First-principles data

triclinic ordered Sn0.5Ge0.5S1.5Se0.5 (P1, #1), biaxially strained by +1.5% in the (001) plane; SevenNet-l3i5 (machine-learned potential); E_strain: 0.498 meV atom⁻¹; mean in-plane stress σ∥ (positive = tensile): 0.177 GPa
tetragonal C2 Mn5 Sc1 Sn2 (I4/mmm, #139), biaxially strained by +0.75% in the (110) plane; MACE-MPA-0 (machine-learned potential); E_strain: 0.938 meV atom⁻¹; mean in-plane stress σ∥ (positive = tensile): 1.484 GPa
rhombohedral ordered InP0.8Sb0.2 (R3m, #160), under biaxial strain of -3% in the (0001) plane, other dimensions fixed; PET-OMat-S (machine-learned potential); E_strain: 20.80 meV atom⁻¹; mean in-plane stress σ∥ (positive = tensile): -4.195 GPa
tetragonal Pb1 Se1 Sn1 Te1 (P4/mmm, #123), uniaxial [001] strain of +3%, laterally clamped; PET-OMAD-S (machine-learned potential); E_strain: 9.072 meV atom⁻¹; σ (uniaxial, tension positive): 3.048 GPa
hexagonal ordered Ta0.5Nb0.5N (P-6m2, #187), uniaxial strain ∥ [0001]: -2%; DFT (PBE); E_strain: 10.85 meV atom⁻¹; σ (uniaxial, tension positive): -15.59 GPa
RuNiAl2 (P4/mmm), -2% biaxial strain in the (110) plane; PET-MAD-S 1.6 (machine-learned potential); E_strain: 13.22 meV atom⁻¹; mean in-plane stress σ∥ (positive = tensile): -8.812 GPa
monoclinic ordered In0.25Ga0.75N (Cm, #8), biaxially strained by +1.5% in the (100) plane; DFT (PBEsol); E_strain: 6.007 meV atom⁻¹; mean in-plane stress σ∥ (positive = tensile): 5.067 GPa
hexagonal Ag3 Sb1 (P-6m2, #187), biaxially strained by -1% in the (0001) plane; vdW-DF2; E_strain: 0.656 meV atom⁻¹; mean in-plane stress σ∥ (positive = tensile): -0.625 GPa